Calculated properties

Q: What does DFT-HSE06 give for Li3Be2I7 (C2/m)?
A: The calculated smallest valence-to-conduction band separation at the same k-point is 4.55 eV and the calculated fundamental gap including spin–orbit effects is 4.24 eV.

Q: What does r²SCAN+rVV10 give for KAuBr4 (I4/mcm)?
A: The calculated smallest valence-to-conduction band separation at the same k-point is 1.13 eV.

Q: What does DFT-HSE06 give for Hg2O (P3121)?
A: The calculated smallest valence-to-conduction band separation at the same k-point is 1.30 eV.

Q: What does DFT-HSE06 give for ZnSnS3 (R3m)?
A: The calculated smallest valence-to-conduction band separation at the same k-point is 1.15 eV and the calculated fundamental gap including spin–orbit effects is 0.57 eV.

Task: estimate the DFT-r2SCAN result for Rb3Lu2(AsO4)3 (C2/c).
Answer: calculated smallest valence-to-conduction band separation at the same k-point 4.78 eV

Q: What does DFT-HSE06 give for K4Ge(P2S6)2 (C2/c)?
A: The calculated smallest valence-to-conduction band separation at the same k-point is 3.21 eV.

Task: estimate the DFT-HSE06 result for ScAl3(BO3)4 (R32).
Answer: calculated smallest valence-to-conduction band separation at the same k-point 5.92 eV

Task: estimate the DFT-HSE06 result for AuAlGeS4 (I-4).
Answer: calculated smallest valence-to-conduction band separation at the same k-point 2.78 eV and calculated fundamental gap including spin–orbit effects 2.47 eV

Task: estimate the DFT-HSE06 result for Rb2MgGeBr6 (Pc).
Answer: calculated smallest valence-to-conduction band separation at the same k-point 2.67 eV

Q: What does DFT-HSE06 give for ZnAl2S4 (Fd-3m)?
A: The calculated smallest valence-to-conduction band separation at the same k-point is 3.46 eV.

As measured, BiCuS2 (Pnma) has a band gap of 1.65 eV (approximate value).
Q: What does DFT-HSE06 give for BiCuS2 (Pnma)?
A: The calculated smallest valence-to-conduction band separation at the same k-point is 1.48 eV.

Task: estimate the DFT-HSE06 result for TlIn3Br4 (Amm2).
Answer: calculated smallest valence-to-conduction band separation at the same k-point 1.90 eV

Task: estimate the DFT-HSE06 result for Na2LuScO4 (P2/m).
Answer: calculated smallest valence-to-conduction band separation at the same k-point 5.86 eV, density 5.50 g cm⁻³ and formation energy with respect to competing phases 14 meV atom⁻¹

Task: estimate the DFT-HSE06 result for Li3B4N5 (Cm).
Answer: calculated smallest valence-to-conduction band separation at the same k-point 1.21 eV

Task: estimate the DFT-HSE06 result for PbPtF4 (I4/mcm).
Answer: calculated smallest valence-to-conduction band separation at the same k-point 3.72 eV

Q: What does DFT-HSE06 give for NaCo(CO3)2 (R-3c)?
A: The calculated smallest valence-to-conduction band separation at the same k-point is 4.31 eV.

Task: estimate the DFT-HSE06 result for KBa2SnS4Cl (I4/mcm).
Answer: calculated smallest valence-to-conduction band separation at the same k-point 3.52 eV

Q: What does DFT-HSE06 give for KSrBr3 (R-3)?
A: The calculated smallest valence-to-conduction band separation at the same k-point is 5.81 eV.

Q: What does DFT-HSE06 give for GePSe (C2)?
A: The calculated smallest valence-to-conduction band separation at the same k-point is 2.44 eV.

Task: estimate the DFT-HSE06 result for NaMg2Se2Cl (Cmc21).
Answer: calculated smallest valence-to-conduction band separation at the same k-point 3.52 eV

Q: What does DFT-HSE06 give for elpasolite K2NaInF6?
A: The calculated smallest valence-to-conduction band separation at the same k-point is 7.83 eV.

Q: What does r²SCAN+rVV10 give for Rb2PbBr6 (I4/m)?
A: The calculated smallest valence-to-conduction band separation at the same k-point is 0.84 eV.

Task: estimate the DFT-HSE06 result for Na2HfF6 (P21/c).
Answer: calculated smallest valence-to-conduction band separation at the same k-point 9.48 eV

Q: What does DFT-HSE06 give for Li2MgH4 (Fd-3m)?
A: The calculated smallest valence-to-conduction band separation at the same k-point is 5.01 eV and the density is 1.06 g cm⁻³.

Q: What does DFT-HSE06 give for KGe2I5 (I4/mcm)?
A: The calculated smallest valence-to-conduction band separation at the same k-point is 1.92 eV.

Q: What does DFT-HSE06 give for LiRaP (P4/nmm)?
A: The calculated smallest valence-to-conduction band separation at the same k-point is 0.85 eV.

Task: estimate the DFT-HSE06 result for Hf(CN2)2 (Pn-3m).
Answer: calculated smallest valence-to-conduction band separation at the same k-point 4.12 eV

Q: What does DFT-HSE06 give for Li4UO5 (I4/m)?
A: The calculated smallest valence-to-conduction band separation at the same k-point is 4.11 eV.

Task: estimate the DFT-HSE06 result for YSnSbO6 (P312).
Answer: calculated smallest valence-to-conduction band separation at the same k-point 5.24 eV, calculated fundamental gap including spin–orbit effects 5.06 eV, density 6.03 g cm⁻³ and formation energy with respect to competing phases 11 meV atom⁻¹

Q: What does DFT-HSE06 give for Li2UO4 (C2/m)?
A: The calculated smallest valence-to-conduction band separation at the same k-point is 3.87 eV.

Q: What does DFT-HSE06 give for BiAuO2 (C2/c)?
A: The calculated smallest valence-to-conduction band separation at the same k-point is 1.67 eV.

Task: estimate the DFT-HSE06 result for NaMgSbO4 (Imma).
Answer: calculated smallest valence-to-conduction band separation at the same k-point 4.04 eV